Crystal  Symmetry  Method  Remark  Energy relative to the composition-weighted average of CoPt4 and CuPt4 in their I4/mmm forms [meV per atom]
CoCuPt8  Cmmm  WC  doubtful: it includes the strain energy of another functional's geometry  26.11